DFT results

crystal & space group & theory & electronic dielectric permittivity εel (r2SCAN meta-GGA) & observed \\
\hline
BiSr2LiSe & No. 11 & r²SCAN & 7.39 & - \\
In2(CN2)3 & R-3c & r²SCAN & 3.82 & - \\
CdBe4Te5 & I-4 & r²SCAN & 7.13 & - \\
AlCuLiBS4 & No. 7 & r²SCAN & 5.55 & - \\
wurtzite magnesium telluride & - & r²SCAN & 4.95 & - \\
copper indium ditelluride (CuInTe2) & No. 122 & r²SCAN & 11.76 & electronic permittivity = 9.3 \\
GaBiSe3 & No. 40 & r²SCAN & 8.37 & - \\
Sc2IF5 & Cmmm & r²SCAN & 2.53 & - \\
Ga4BN5 & No. 115 & r²SCAN & 4.83 & - \\
Ge2Ta2O9 & No. 15 & r²SCAN & 4.79 & - \\
In2LiS3Cl & No. 212 & r²SCAN & 4.85 & - \\
ordered AlSe0.25S0.75 & No. 194 & r²SCAN & 5.47 & - \\
MgCa2Te3 & No. 12 & r²SCAN & 6.39 & - \\
Cs2TeBrClF4 & No. 2 & r²SCAN & 2.53 & - \\
KMoO3F & P21/m & r²SCAN & 3.03 & - \\
ordered Li4Ba1.5Sr1.5Si2N6 & No. 3 & r²SCAN & 5.03 & - \\